First-principles data

At the r2SCAN on r2SCAN+rVV10 geometries level, a surface Ru atom (bonded to 9 Ru, and to C and Ru of the adsorbate; level with the adsorbate-free surface's top heavy atom) beside intact adsorbed (benzene)(1,3-cyclohexadiene)ruthenium on uncovered (0001) face of ruthenium (coverage 0.99 per nm²) (remark: partly dissociated, with a bond stretched by over 18%; at best metastable, as a reacted form is lower) shows a Bader charge of Ru (ground state) of 0.04 e and a Bader charge of Ru (with the core hole, counting its charge) of -0.26 e.